DFT results

CsTlMgBr4 (P21/m) was studied in HSE06, where its computed minimum direct band gap equals 4.51 eV, its computed Eg (with SOC) equals 4.10 eV and its computed minimum direct band gap with spin-orbit coupling equals 4.15 eV.

Within r2SCAN, Cm2Tc2O7 (Fd-3m) is found to have a computed minimum direct band gap of 1.52 eV.

ScAuPb (F-43m) was studied in HSE06, where its computed minimum direct band gap equals 0.54 eV, its computed Eg (with SOC) equals 0.07 eV and its computed minimum direct band gap with spin-orbit coupling equals 0.43 eV.

Within HSE06, MnRhVSe4 (P1) is found to have a computed minimum direct band gap of 0.97 eV.

Within HSE06, VF4 (Pnnm) is found to have a computed minimum direct band gap of 3.40 eV.

MgMnV(PO4)2F2 (P1) was studied in HSE06, where its computed minimum direct band gap equals 1.65 eV.

Within HSE06, PdAsO4 (Pnc2) is found to have a computed minimum direct band gap of 1.43 eV.

CuZnMnSnSe4 (I-4) was studied in HSE06, where its computed minimum direct band gap equals 0.61 eV and its computed Eg (with SOC) equals 0.42 eV.

V3Br8 (R-3m) was studied in HSE06, where its computed minimum direct band gap equals 0.85 eV.

C4H12N2O6V2 (P21/c) was studied in HSE06, where its computed minimum direct band gap equals 4.96 eV and its computed Eg (with SOC) equals 4.92 eV.

GdI3 (C2/m) was studied in r²SCAN+rVV10, where its computed minimum direct band gap equals 2.56 eV and its computed Eg (with SOC) equals 2.08 eV.

Within HSE06, VOF (Pnma) is found to have a computed minimum direct band gap of 3.24 eV.

Within HSE06, SrZnOS (P212121) is found to have a computed minimum direct band gap of 3.97 eV and a computed Eg (with SOC) of 3.96 eV.

Ge4As2Te7 (R-3m) was studied in GW (G0W0@HSE06), where its computed minimum direct band gap equals 0.45 eV, its Z(VBM) equals 0.78 and its quasiparticle residue at the bottom of the conduction band equals 0.77.

NiF3 (R-3) was studied in HSE06, where its computed minimum direct band gap equals 2.78 eV.

Within HSE06, Mg(O2)F2 (C2/m) is found to have a computed minimum direct band gap of 4.68 eV.

Within HSE06, Li2SiSe3 (Cmc21) is found to have a computed minimum direct band gap of 3.46 eV and a computed Eg (with SOC) of 3.27 eV.

Rb3Dy2BiTe6 (C2/m) was studied in r²SCAN+rVV10 (remark: 4f levels left out), where its computed minimum direct band gap equals 2.58 eV.

Within HSE06, Tl2InSbCl6 (R3) is found to have a computed minimum direct band gap of 3.08 eV, a computed Eg (with SOC) of 2.67 eV and a computed minimum direct band gap with spin-orbit coupling of 2.79 eV.

Within GW (G0W0@r²SCAN), BaAs2O6 (C2/c) is found to have a computed minimum direct band gap of 6.04 eV, a Z(VBM) of 0.78, a quasiparticle residue at the bottom of the conduction band of 0.84, a computed Eg (with SOC) of 6.05 eV and a computed minimum direct band gap with spin-orbit coupling of 6.05 eV.

Na5LiO2Se (P4/mmm) was studied in HSE06, where its computed minimum direct band gap equals 2.36 eV and its computed Eg (with SOC) equals 2.23 eV.

Within HSE06, Na4US5 (I4/m) is found to have a computed minimum direct band gap of 2.13 eV, a computed Eg (with SOC) of 1.70 eV and a computed minimum direct band gap with spin-orbit coupling of 1.77 eV.

C12H14Cl2N2O2 (C2/c) was studied in HSE06, where its computed minimum direct band gap equals 5.19 eV and its computed Eg (with SOC) equals 5.05 eV.

Within r2SCAN, Sm7VO4Se8 (Pbam) (remark: 4f levels left out) is found to have a computed minimum direct band gap of 0.66 eV.